| compound | symmetry | case | functional | remark | result |
|---|---|---|---|---|---|
| LiLuSTe | P3m1, No. 156 | (11-20)-oriented surface, slab thickness = 8.2 Å | TASK | - | EA 2.06 eV |
| ordered Sr<sub>0.75</sub>Ca<sub>0.25</sub>S | Cmmm, No. 65 | phosphorus replacing sulfur (next to 1 Ca and 5 Sr), 1 out of 16 | GGA-PBEsol | - | calculated largest spacing between adjacent energy levels near the Fermi level 1.662 eV; calculated HOMO-LUMO gap 0.000 eV |
| InCdGaF<sub>6</sub> | P312, No. 149 | oxygen replacing fluorine, 1 out of 18 | GGA-PBEsol | - | net μ<sub>spin</sub> per cell 1 Bohr magnetons |
| Ta<sub>2</sub>AlO<sub>6</sub> | P4<sub>2</sub>/mnm, No. 136 | (0 0 1)-oriented surface, slab thickness = 17.9 Å | GGA-PBEsol | - | calculated smallest direct gap 0.873 eV |
| VPO5 | P4/nmm | sheet, 1 layer | r²SCAN | - | conduction-band effective mass 2.18 mₑ |
| L12 Pt<sub>3</sub>Ag | - | - | BEEF-vdW | - | D(E) averaged from about 0.4 eV below to about 0.4 eV above E<sub>F</sub> 0.869 states/eV per atom |
| Co<sub>3</sub>RhTe<sub>4</sub>Br<sub>4</sub> | R3m, No. 160 | - | rVV10 | - | compression modulus 36 GPa |
| VMo<sub>3</sub>N<sub>4</sub> | P-6m2, No. 187 | - | N12 | - | D(E) averaged from about 0.4 eV below to about 0.4 eV above E<sub>F</sub> 0.556 states/eV per atom |
| Ca<sub>2</sub>CuO<sub>3</sub> (dicalcium cuprate) | Immm, No. 71 | indium replacing copper, 1 out of 5 | HISS | - | D(E) averaged from about 0.4 eV below to about 0.4 eV above E<sub>F</sub> 0.102 states/eV per atom |
| CaMnF<sub>5</sub> | C2/c, No. 15 | zinc replacing manganese, 1 out of 4 | HISS | not the ground state; doubtful | calculated largest spacing between adjacent energy levels near the Fermi level 2.718 eV |
| Fe<sub>2</sub>O<sub>3</sub> (diiron trioxide) | R-3c, No. 167 | germanium replacing iron, 1 out of 16 | mBEEF | - | spin polarization P close to the Fermi level -96.30 %; net μ<sub>spin</sub> per cell 70 Bohr magnetons; largest local spin magnetic moment μ<sub>spin</sub> 4.154 Bohr magnetons |
| La<sub>5</sub>Ga<sub>2</sub>Sn | I4/mcm, No. 140 | neutral tin on the lanthanum site (6-fold site), 32-atom simulation cell, with respect to the elemental phases | GGA-PBEsol | - | energy of formation -0.71 eV |
| rhombohedral Ba<sub>2</sub>BiTaO<sub>6</sub> | - | ruthenium replacing tantalum, 1 out of 4 | r2SCAN+D3(BJ) | - | net μ<sub>spin</sub> per cell 3 Bohr magnetons; largest local spin magnetic moment μ<sub>spin</sub> 1.835 Bohr magnetons |
| Ni2SnSb | P-6m2 | (11-20) surface, 9.8 Å film | GGA-PBEsol | - | E<sub>vac</sub> − E<sub>F</sub> 4.68 eV |
| ordered CoSeBr<sub>0.75</sub>Cl<sub>0.25</sub> | P1, No. 1 | - | rVV10 | doubtful: it relaxed to a cell whose proportions differ from the given one's by over 8% | formation enthalpy -0.49 eV/atom |
| MgYPd | Pnma, No. 62 | - | r²SCAN | - | unit cell dimension a 7.149 Å; unit cell dimension b 4.203 Å; c lattice constant 8.637 Å; volumetric mass density 5.621 g/cm^3; mean NN distance 2.841 Å; minimum nearest-neighbour distance 2.768 Å |